WMo2Te6 in Cmcm was studied in HSE06 with spin-orbit coupling, where its HSE06 band-gap energy (SOC included) equals 1.09 eV, its HSE06 spin splitting at the valence band maximum equals 0.000 meV, its VBM k-linear spin-splitting strength (HSE06+SOC) equals 0.00 eV Å, its relative weight of the Rashba component in the HSE06 valence-band-edge spin texture equals 0.00 %, its HSE06 spin-splitting energy ΔE at the CBM equals 0.000 meV and its linear spin-splitting coefficient at the conduction band minimum (HSE06) equals 0.00 eV Å.